crystal & system & theory & remark & energy with respect to AbA BcA stacking [meV per unit cell] & interlayer gap Δz between the interfacial atomic planes [Å] & Δφ (electrostatic potential in vacuum, above minus below) [mV] \\
\hline
bilayer of PtSSe (Se-Pt-S from the bottom) on H-MoTe2 in AbA AbC stacking & sites labeled bottom to top, uppercase for anions and lowercase for cations, strained to the same lattice parameter & r2SCAN+rVV10 & not checked against measurements & 85.41 & 4.058 & -780.8 \\